First-principles data

| crystal | system | method | remark | transition-state energy relative to the neutral passivated site and a hole at the valence-band top of Si₀.₅Ge₀.₅ [eV] | final-state energy relative to the neutral passivated site and a hole at the Si₀.₅Ge₀.₅ valence-band maximum [eV] |
|---|---|---|---|---|---|
| interfacial Ge dangling bond (Si₂Ge back-bonds) at SiO₂ on unstrained Si₀.₅Ge₀.₅(001) | 1.4 Å into the Si0.5Ge0.5 from interface 1, total charge +1, reaction: Ge-H → bare Ge + H in a nearby bond | HSE | one path at one site in one model; this method missed its lab check | 2.18 | 1.68 |